Simulation summary

formula, method, conduction band offset (MoTeSe relative to WSeS) [eV]
2D heterostructure MoTeSe/WSeS, r2SCAN+rVV10 with HSE06 band edges, -0.189